First-principles data

compound	space group	system	theory	remark	surface formation energy [J/m²]
monoclinic lanthanum vanadate	-	(001) facet	DFT-r2SCAN	-	0.57
MoNb2CN2	Amm2	(013) facet	DFT-PBEsol	-	3.15
Ti-Ir-Pt compound TiIrPt2	P4/mmm	(221) facet	DFT-r2SCAN	-	2.50
Sc-Ag-Ga compound Sc4Ag3Ga	P4/mmm	(100) facet	DFT-r2SCAN	-	1.28
GaMg11Se8S4	P1	(01-1) facet	DFT-r2SCAN	may be polar	0.74
Laves phase Cu3Mg2Si	-	(11-20) facet	DFT-r2SCAN	-	1.55
lanthanum molybdenum nitride (LaMoN3)	C2/c	(22-1) facet	DFT-r2SCAN	-	1.09
sodium digermanate (Na2Ge2O5)	Ima2	(100) facet	DFT-r2SCAN	-	0.88
Al4GeP3	P-4m2	(113) facet	DFT-PBEsol	-	0.94
Gd3K3O5NH	C2/m	(20-1) facet	DFT-r2SCAN	may be polar	0.67
CsNbN2	I-42d	(301) surface	DFT-r2SCAN	may be polar	1.40
calcium cadmium oxide (CaCdO2)	Pnma	(102) facet	DFT-r2SCAN	-	1.02
La-Mg-Zn compound LaMg2Zn4	I4/mmm	(101) facet	DFT-r2SCAN	-	0.94
c-Zr3N4	I-43d	(211) surface	DFT-r2SCAN	may be polar	2.08
Sb4Te	P-3m1	(0001) facet	r2SCAN+D4	-	0.18
Rh2Ge3Te3	R-3	(10-11) surface	DFT-r2SCAN	may be polar	0.74
calcium tin telluride (Ca3SnTe4)	Pm-3m	(310) facet	r2SCAN+rVV10	-	0.55
La5Y3O12	P3m1	(0001) surface	DFT-r2SCAN	-	0.93
Ni-Ir-Ga compound Ni2IrGa3	Cmmm	(001) facet, treated as non-magnetic	DFT-r2SCAN	-	1.58
calcium lanthanum yttrium oxide (CaLaYO4)	Pnma	(001) facet	DFT-r2SCAN	-	1.08
NiCo2W2TaB3	Amm2	(140) facet	DFT-r2SCAN	-	3.19
Mg3Os2O8	C2/m	(100) surface	DFT-r2SCAN	-	1.16
Rh-Pt-Hg-Ga compound RhPt2Hg2Ga2	I4/mmm	(001) facet	DFT-PBEsol	-	0.57
lutetium copper selenide (LuCuSe2)	Pnma	(011) facet	DFT-r2SCAN	-	0.48
Cu2YLaO2Se2	P4mm	(110) facet	DFT-r2SCAN	-	1.06
ThCu2Si2	I4/mmm	(112) surface	DFT-r2SCAN	-	1.50
ordered Cd0.5Zn0.5As2	P21/c	(100) facet	DFT-r2SCAN	-	0.36
InCaSrNaO4	P2/c	(10-1) facet	DFT-r2SCAN	-	0.72
Ag4Ru4O13	P2/c	(001) surface	DFT-r2SCAN	perhaps lowered by a distortion	0.90
Sm4Be2Al2O11	C2	(110) surface	DFT-r2SCAN	-	1.39
molybdenum gallium silicide (Mo3GaSi5)	C2	(11-1) facet	DFT-r2SCAN	-	2.12
germanium arsenide (GeAs)	C2/m	(101) facet	DFT-r2SCAN	may be polar	0.13